First-principles data

Within r2SCAN+rVV10, the reaction O-H* + MoCl5 → O-MoCl4* + HCl at a full inhibitor layer of dichlorodimethylsilane (bound by SiMe2Cl2 + H* → SiC2H6Cl* + HCl; 2.8 per nm²), less one molecule per cell, on amorphous SiO₂ with 4.1 OH/nm² (lateral cell area: 1.45 nm²) (remark: one patch of a glass that a learned potential made; the slab has a lower form) is found to have a length of the reacting H–Cl bond in the transition-state structure of 1.47 Å, a length of the reacting Mo–O bond in the transition-state structure of 1.98 Å, a length of the reacting O–H bond in the transition-state structure of 1.32 Å and a length of the reacting Mo–Cl bond in the transition-state structure of 2.62 Å.